Computed values

r2SCANh predicts that GaV$_{3}$O$_{8}$ (Cm) ([010] axis strained uniaxially by -3.6%) has a calculated energy band gap of 1.01 eV.
HSE12s predicts that HfMo5Ga2 (P-4m2) has a calculated energy band gap of 0.00 eV.
DFT (r2SCAN) predicts that Na2BaSnO4 (I-42m) has a calculated energy band gap of 3.22 eV.
DFT (PBEsol) predicts that Ru2B3 (P63/mmc) has a calculated energy band gap of 0.00 eV.
TM predicts that Si5C3 (Amm2) (at 12 GPa) has a calculated energy band gap of 0.00 eV.
hybrid DFT (HSE06) predicts that TlAlP$_{2}$ (I$\bar{4}$2d) has a calculated energy band gap of 1.73 eV.
DFT (PBEsol) predicts that InAgPdCo (Pmmm) (+3% shear, axes [001] and [010]) (remark: doubtful: it relaxed to a cell whose proportions differ from the given one's by over 8%) has a calculated energy band gap of 0.00 eV.
DFT (PBEsol) predicts that AlInAg$_{2}$S$_{2}$Se$_{2}$ (C2) has a calculated energy band gap of 0.74 eV.
DFT (PBEsol) predicts that AlCuNiZr (F$\bar{4}$3m) has a calculated energy band gap of 0.00 eV.
HSE06+D3(BJ) predicts that Au$_{3}$PO$_{4}$ (P$\bar{3}$m1) has a calculated energy band gap of 0.00 eV.
DFT (PBEsol) gives ZnBeGe$_{2}$N$_{4}$ (I$\bar{4}$) (pressure: 3 GPa) a calculated energy band gap of 2.46 eV.
DFT-LDA gives GaSCl (P21/m) a calculated energy band gap of 2.26 eV.
r2SCAN-L gives Ag$_{3}$Si (P6$_{3}$/mmc) a calculated energy band gap of 0.00 eV.
HSE06+D3(BJ) gives PoCl (C2/m) (+1.5% biaxial strain parallel to (001)) a calculated energy band gap of 0.97 eV.
DFT (PBEsol) gives TaKF$_{6}$ (P4$_{2}$/mcm) (at the lattice parameters of AgTaF$_{6}$) a calculated energy band gap of 6.53 eV.
TM predicts that YAgAuIn (I-4m2) has a calculated energy band gap of 0.00 eV.